surface reaction CHCCCH₂CHC_ads → CCHCH₂CC_ads + CH_ads over Ir(111); harmonic transition-state theory on optB88-vdW//rev-vdW-DF2 (remark: the same calculation in rev-vdW-DF2 missed its lab check on barriers); log10 k_fwd (s⁻¹) at 200 °C 0.5; log10 k_fwd (s⁻¹) at 300 °C 2.7; log10 k_fwd (s⁻¹) at 400 °C 4.3; log10 of the reverse rate coefficient in s⁻¹ per surface site at 300 °C, for unit coverages of the reacting species 1.0